DFT results

r2SCAN gives Rh2RuTeS (P4mm) a crystallographic density Dx of 9.12 g/cm3, an energy above the convex hull of competing phases of 174 meV per atom, a cohesive energy of 4.70 eV/atom and an electronic density of states at the Fermi level N(EF) of 0.31 per eV per atom.

r2SCAN gives La2B12H (I4/mmm, No. 139) (treated as non-magnetic) a crystallographic density Dx of 4.63 g/cm3, a cohesive energy of 6.12 eV/atom and an electronic density of states at the Fermi level N(EF) of 0.104 per eV per atom.

r2SCAN gives Pd2LaP2 (I4/mmm, No. 139) a crystallographic density Dx of 7.79 g/cm3, an energy above the convex hull of competing phases of 17 meV per atom, a cohesive energy of 4.87 eV/atom and an electronic density of states at the Fermi level N(EF) of 0.29 per eV per atom.

r2SCAN predicts that Li4TeO5 (P-1, No. 2) has a crystallographic density Dx of 4.29 g/cm3, an energy above the convex hull of competing phases of -45 meV per atom and a cohesive energy of 4.19 eV/atom.

PBE gives PaO2F (P-3m1) a crystallographic density Dx of 8.21 g/cm3, an energy above the convex hull of competing phases of -26 meV per atom and a cohesive energy of 7.24 eV/atom.

r²SCAN+rVV10 gives ThNH (R-3m, No. 166) a crystallographic density Dx of 9.06 g/cm3, an energy above the convex hull of competing phases of 25 meV per atom and a cohesive energy of 5.96 eV/atom.

PBE gives Th2Ge (I4/mcm, No. 140) a crystallographic density Dx of 10.66 g/cm3, an energy above the convex hull of competing phases of -4 meV per atom, a cohesive energy of 6.02 eV/atom and an electronic density of states at the Fermi level N(EF) of 0.69 per eV per atom.

r²SCAN+D4 gives ZnSbO2Br (Cmcm, No. 63) a crystallographic density Dx of 4.43 g/cm3.

r²SCAN+rVV10 predicts that TlSe-type In0.5Ga0.5Te has a crystallographic density Dx of 6.12 g/cm3, an energy above the convex hull of competing phases of 79 meV per atom, a cohesive energy of 3.02 eV/atom and an electronic density of states at the Fermi level N(EF) of 0.05 per eV per atom.

r²SCAN+rVV10 predicts that Cd3Pt2 (P-3m1, No. 164) has a crystallographic density Dx of 12.39 g/cm3, an energy above the convex hull of competing phases of 54 meV per atom, a cohesive energy of 3.56 eV/atom and an electronic density of states at the Fermi level N(EF) of 0.35 per eV per atom.

In experiments on NaSbO3 (R-3), the density is 4.82 g/cm³ (brizziite, specific gravity). r2SCAN gives ilmenite NaSbO3 (R-3) a crystallographic density Dx of 4.94 g/cm3, an energy above the convex hull of competing phases of -86 meV per atom and a cohesive energy of 4.22 eV/atom.

r2SCAN predicts that Zr3Y2C4 (P-3m1, No. 164) has a crystallographic density Dx of 5.70 g/cm3, an energy above the convex hull of competing phases of 30 meV per atom, a cohesive energy of 6.97 eV/atom and an electronic density of states at the Fermi level N(EF) of 0.21 per eV per atom.